GeSi3 (space group #59), neutral antisite silicon on the germanium sublattice, Si-rich case, periodic cell with 32 atoms by DFT (LDA) -> E_form 0.01 eV